Crystal & Space group & Case & Functional & Remark & m$_e$* [m₀] \\
\hline
MgSnO$_2$ & P4mm & at 6 GPa & PBEsol+D3 & - & 0.41 \\
ordered Ga$_{0.75}$Al$_{0.25}$As & I$\bar{4}$2m & +3% uniaxial strain along [100] & SCAN & - & 0.06 \\
Al$_5$N$_4$As & I$\bar{4}$ & - & r2SCAN & - & 0.35 \\
ordered Zr$_{0.75}$Ti$_{0.25}$O$_2$ & I$\bar{4}$2m & +1.5% biaxial strain in the (001) plane, other dimensions held & PBE & doubtful & 2.60 \\